Simulation summary

Calculations on Ca substituting for In (site 2 of 2) in InSb-IV (Cmcm) (16.7% Ca) with WC yield a density of states within about 0.4 eV of the Fermi level of 0.380 states/eV per atom.